Calculated properties

Q: What does DFT-PBEsol give for the band of the antisymmetric Hf-O stretch of OH bonded to Hf (one mode per cell) at the reacting site before the step Hf-O-H* + Hf(NMe2)4 → Hf-O-Hf(NMe2)3* + HNMe2 (earlier: HfCl4 binds at O-H and loses Cl as HCl, then H2O replaces the grafted group's Cl with OH, releasing HCl (three times)) on (101) surface of α-cristobalite SiO$_2$ with 4.9 Q³ silanols/nm² (cell area 1.6 nm²) (remark: not checked against measurements; less sure, as it couples to atoms that were held)?
A: The absolute IR intensity A per cell (E-field perpendicular to the surface) is 1.3 km/mol.

Task: estimate the r2SCAN+rVV10 result for the band of the scissor of NH2 bonded to Si (one mode per cell) at the reacting site after the step N-H* + HfCl4 → N-HfCl3* + HCl on β-phase Si$_3$N$_4$ (0001) surface with areal densities of 6.0 NH$_2$/nm² and 6.0 NH/nm² (cell area 1.5 nm²) (remark: not checked against measurements; the product may have lower forms).
Answer: absolute IR intensity A per cell (E-field perpendicular to the surface) 25 km/mol